gas-phase dissociative electron attachment e⁻ + OsMe → Os + CH3⁻; PBE0-D3(BJ)//ωB97X-D3(BJ) (remark: not checked against measurements); thermochemical threshold at 0 K: 2.69 eV